Calculated properties

Formula, Symmetry, System, Theory, Remark, Result
cubic Al₂Pt, Fm3̄m, "fluorite structure, (111)[1̄1̄2] shear, other stress components relaxed", r2SCAN, -, relative volume change at 1.4% shear strain 0.0 %; relative volume change at 3.5% shear strain 0.0 %; relative volume change at 7% shear strain 0.0 %; relative volume change at 8.8% shear strain -0.1 %
cubic AlCo, Pm3̄m, under negative hydrostatic pressure, r2SCAN, "run without spin, though a magnetic state lies lower at the highest stress", ΔV/V_0 at an average linear strain of 0.8% 2.4 %; ΔV/V_0 at an average linear strain of 2% 6.1 %; ΔV/V_0 at an average linear strain of 4% 12.5 %; ΔV/V_0 at an average linear strain of 6% 19.1 %; ΔV/V_0 at an average linear strain of 8% 26.0 %; ΔV/V_0 at an average linear strain of 10% 33.1 %
GaAs, F4̄3m, "ordered P-for-As substitution (1 per 8 As sites), electrically neutral F4̄3m cell of Ga₈As₇P, shear loading along [112̄] on (111), fully relaxed apart from the imposed shear", r2SCAN, -, relative volume change at 42% shear strain -4.6 %; relative volume change at 45.5% shear strain -5.5 %; relative volume change at 49% shear strain -6.5 %
tetragonal AlTi, P4/mmm, "L1₀, uniaxial tension along [100], other stresses relaxed", r2SCAN, "run without spin, though a magnetic state lies lower at the highest stress", volumetric strain at a tensile strain of 1% 0.4 %; volumetric strain at a tensile strain of 2.5% 1.0 %; volumetric strain at a tensile strain of 5% 2.0 %; volumetric strain at a tensile strain of 7.5% 3.1 %; volumetric strain at a tensile strain of 10% 4.1 %; volumetric strain at a tensile strain of 12.5% 5.2 %